Simulation summary

| Compound | Symmetry | System | Theory | Remark | Result |
|---|---|---|---|---|---|
| HfZrO4 (HZO) | Pc, No. 7 | N replacing O neighboring Y replacing Zr (NO–YZr), polar ortho. phase, Hf and Zr (001) planes stacked alternately, O site of coordination number 3, net charge +3, C1 defect symmetry | PBEsol at r2SCAN's lattice | - | mean N–O distance (defect N to 2 O neighbours) 1.350 Å |
| AlN(000-1) under H coverage | - | reaction GaCl3(g) + H* → GaCl2* + HCl(g) (exchange with a surface group; the molecule's Cl atom bonds to the surface group's H atom, and the rest of the molecule stays on the surface) at a surface N atom, H on three of every four top atoms, 1.00 nm² cell | r2SCAN+rVV10 | - | ΔZPVE from isolated reactants to isolated products -0.13 eV |
| amorphous 3:1:1 indium-gallium-zinc oxide | - | In atom (bonded to 6 O at 2.08 to 2.50 Å), pristine structure from quench run 6 | r2SCAN | such values missed their lab check, which had only other elements; a learned potential made the glass | ¹¹⁵In quadrupolar coupling constant C_Q -183 MHz; EFG tensor asymmetry 0.39 |
| hexagonal gallium nitride | - | B replacing Ga neighboring Mn replacing Ga (BGa–MnGa), charge +2, Cs symmetry, local vibrational mode: the 4th highest of 8 found about its light atoms, mostly of atoms other than the defect's B, in a phonon gap | r2SCAN | its lab check passed, but had no case like this | change in harmonic vibrational frequency upon ¹⁵N labeling of one ¹⁴N located 1.53 Å from the B of the defect -8.6 cm⁻¹ |
| polar Pca2_1 HfO2(001) slab between the (110) faces of two molybdenum electrodes shorted together | - | 8 cation planes thick, bcc Mo strained to fit the film, abrupt single-domain model, polarization counted from cubic fluorite, with 1/2 N added for each outermost cation at its top interface | RPBE on r2SCAN+rVV10 geometries | not checked against measurements | change in mean electron barrier of both interfaces on polarization reversal (Pup − P_down) -0.26 eV; [E(P↑) − E(P↓)]/A -0.01 J/m^2 |
| adsorbate-free β-Ga2O3(010) | - | C atom (in C2H5; bonded to 2 H and C, and to Ga of the surface) of reacted GaEt3 (split into C4H10Ga (on O) and C2H5 (on Ga)), adsorbate coverage of 0.73 per nm² | HSE06 ΔSCF on r2SCAN+rVV10 geometries | not checked against measurements; the surface is metastable, as it has a lower form; other products may be lower | CLS of C 1s relative to C bonded to 2 H, C and Ga in triethylgallium vapour -0.12 eV |
| gas-phase ligand exchange via proton transfer Al(CH3)3 + (CH3)2NNH2 → Al(CH3N(CH3)NH)(CH3)2 + CH4 | - | - | ωB97M-V//ωB97X-D3(BJ) | - | enthalpy of reaction at 298 K -108.3 kJ/mol; Gibbs free energy of the products relative to the reactants at 100 °C and 1 bar -94.1 kJ/mol; Gibbs free energy of the products relative to the reactants at 200 °C and 1 bar -90.6 kJ/mol; Gibbs free energy of the products relative to the reactants at 300 °C and 1 bar -87.1 kJ/mol; Gibbs free energy of the products relative to the reactants at 400 °C and 1 bar -83.6 kJ/mol |
| single boron atom on a pristine suspended single-layer 1H-WS2 membrane | - | - | r2SCAN+rVV10 | barely checked against measurements; a lower state that displaces an atom of the sheet isn't counted | adsorption energy E_ads at the most favourable site (referenced to the free atom, positive means bound) 2.06 eV |
| (100) facet of LiF | - | ligand transfer F* + SiH2Cl2 → Cl* + SiH2FCl, which hands Cl to a top Li atom (originally bonded to 5 F), surface unit cell of 1.18 nm² | r2SCAN+rVV10 | not checked against measurements | ΔE_ads before reaction (negative if bound) -0.35 eV; overall reaction energy, separated reactants to separated products -0.16 eV; ΔE_rxn (separated reactants → adsorbed products, before desorption) -0.59 eV; desorption energy (E_des) of the gas-phase product 0.43 eV |
| 4H-silicon carbide | - | Mg replacing Si neighboring Sc replacing Si (MgSi–ScSi), 4H polytype, charge 0, spin 3/2, on the hexagonal site of Si and the quasi-cubic site of Si, about Cs symmetry, nucleus: Si with 4 C at 1.82 to 1.88 Å, 3.95 Å from the atom with the most spin, mean of 2 alike | PBEsol on HSE06 geometries | the ground state is unsure | site spin magnetisation (Voronoi-cell integration) 0.011 electrons |
| gas-phase dissociative electron attachment e⁻ + VCp(OH) → V(OH)⁻ + Cp | - | - | ωB97M-V//ωB97X-D3(BJ) | not checked against measurements | thermochemical threshold at 0 K 3.83 eV |
| wurtzite-type GaN with magnesium substituted on 4.17% and tantalum on 2.08% of the cation sites | - | stress-free, single Ga45Mg2TaN48 special quasirandom structure, lowest-barrier path found without constraints for polarization reversal in 48 formula units | r2SCAN+rVV10 | - | transition-state volume per cation 23.42 Å³; (c/a)_TS 1.645; theoretical Eg (at the transition state) 2.13 eV |